Simulation summary

Formula & Space group & System & Theory & Remark & Result \\
\hline
Cs$_{2}$CrNp$_{2}$S$_{6}$ & #12 & - & r2SCAN+rVV10 & - & fully spin-polarised energy range at the top of the valence band 1.71 eV; opposite-spin conduction band edge above the CBM 0.86 eV \\
triclinic CuWO$_{4}$ & #2 & Cu 2p level, reference: copper, in space group 225 & DFT-r2SCAN & Divalent Cu's line probably comes out about 2 eV too low, so even the shift's sign may be wrong & binding energy relative to the valence band maximum 930.62 eV; core-level binding energy shift -2.08 eV; relaxation contribution to the binding energy shift -1.37 eV \\
SmAuAs$_{2}$ & #64 & 197Au Mössbauer spectrum & DFT-r2SCAN & - & quadrupole splitting (QS) at the Au site 0.51 mm/s; principal component of the electric field gradient at the gold site 4.73 ×10²¹ V/m²; EFG asymmetry (Au) 0.28 \\
Ca$_{4}$GeSi & #166 & mobile holes (h⁺) & HSE06 + SOC & - & S (300 K, doping 1e+18 cm⁻³) 831 μV K⁻¹; S (300 K, doping 1e+19 cm⁻³) 633 μV K⁻¹; S (300 K, doping 1e+20 cm⁻³) 435 μV K⁻¹; S (300 K, doping 1e+21 cm⁻³) 240 μV K⁻¹ \\